Simulation summary

Compound & Symmetry & System & Functional & Remark & Result \\
\hline
Cd$_{4}$Mg$_{4}$Se$_{5}$Te$_{3}$ & Pm, no. 6 & Na on the Mg site (site 2 of 4), 1 in 8 & TASK & doubtful & total spin moment per cell 0.112 μ_B; largest local spin magnetic moment μ$_{spin}$ 0.039 μ_B \\
Mo$_{3}$TaSe$_{4}$Te$_{4}$ & Cm, no. 8 & neutral O at an interstitial site, 24-atom cell, from the pure elements & DFT (r2SCAN) & doubtful: it includes the strain energy of another functional's geometry & formation energy E$_{f}$ -1.2 eV \\
CdSiSb2 & I-42d & V substituting for Si, 1 in 8 & DFT-PBEsol & doubtful: the moment doesn't fit the electron count, so bands are partly filled on this k-mesh & total spin moment per cell 1.186 μ_B; largest local spin magnetic moment μ$_{spin}$ 1.436 μ_B \\
InSc$_{2}$Mg & C2/m, no. 12 & - & BEEF-vdW & - & cell volume per atom 23 Å^3/atom \\
AlRh$_{5}$Mg$_{2}$B$_{2}$ & P4/mbm, no. 127 & C on the B site, 1 in 8 & SevenNet-l3i5 (machine-learned potential) & - & substitution energy 2.0 eV \\
Ti2NbTaCo4Si4 & Pmm2 & - & DFT-PBEsol & - & density 7.670 g/cm³; mean NN distance 2.495 Å; lattice parameter a 3.398 Å; lattice parameter b 3.745 Å; lattice parameter c 12.21 Å; average bond length from Ti to its 12 closest atoms 2.607 Å \\
MgZn2O3 & P-3m1 & (11-20) surface, 4.5 Å film & optB88-vdW & doubtful & vacuum work function 4.6 eV \\
(1 1 0)-oriented FeRuZrSc surface & F$\bar{4}$3m, no. 216 & 8.9 Å film & MACE-MPA-0 (machine-learned potential) & - & surface formation energy 1.7 J/m² \\
(10$\bar{1}$0)-oriented Cu$_{3}$Ni$_{3}$Ti$_{2}$ surface & R32, no. 155 & 5.9 Å film & DFT (LDA) & - & D(E) averaged from about 0.2 eV below to about 0.2 eV above E$_{F}$ 0.821 states/eV per atom \\
(11$\bar{2}$0)-oriented AgLa$_{2}$Si$_{3}$ surface & P$\bar{6}$m2, no. 187 & 8.4 Å film & DFT (LDA) & doubtful & vacuum work function 3.9 eV \\
MoCuO$_{4}$-III & P$\bar{1}$, no. 2 & Al on the Cu site, 1 in 4 & BEEF-vdW & not the ground state & total spin moment per cell 1.998 μ_B; largest local spin magnetic moment μ$_{spin}$ 0.476 μ_B \\
Pt$_{3}$RuCa$_{2}$Si$_{4}$ & P$\bar{4}$m2, no. 115 & neutral Pt vacancy (4-fold site), 40-atom cell & rMS-RPBEl & - & D(E) averaged from about 0.4 eV below to about 0.4 eV above E$_{F}$ 0.419 states/eV per atom \\